DFT results

| compound | case | functional | dTS(Si–Ge) of the bond formed in the reaction [angstrom] | dTS(H–Ge) of the bond formed in the reaction [angstrom] | Si–H separation at the saddle point for the bond that breaks [angstrom] | lower bound on the imaginary frequency of the transition state [cm^-1] | ΔE_ZPE of the transition state with respect to the isolated reactants [eV] |
|---|---|---|---|---|---|---|---|
| adsorbate-free Ge(100) with p(2×2) dimer buckling | reaction Si3H8 → SiH(SiH3)2* + H*, 1.28 nm² supercell | r2SCAN+rVV10 | 2.79 | 1.70 | 1.73 | 157 | -0.05 |